Calculations on a Si dangling bond (backed by two O and one Si) near the interface of SiO2 on Si(110) (1.4 Å into the amorphous SiO2 from interface 1, total charge 0, reaction: Si• + NH3 → Si-NH2 + H) with HISS (remark: one path at one site in one model; the released atom ends up bonded, not free; an end point may not be fully relaxed; the path dips below its end; not checked against measurements) yield an energy of the final state relative to the neutral dangling bond alone and NH3 in the gas of -0.05 eV. Calculations on a Si dangling bond (backed by three O) near the interface of SiO2 on Si0.75Ge0.25(110) strained to Si (4.3 Å into the amorphous SiO2 from interface 2, total charge 0, reaction: Si• + NH3 → Si-NH2 + H) with RPBE (remark: one path at one site in one model; the bonds that change differ from those named; an end point may not be fully relaxed; the products have a lower arrangement; not checked against measurements) yield an energy of the final state relative to the neutral dangling bond alone and NH3 in the gas of 0.80 eV.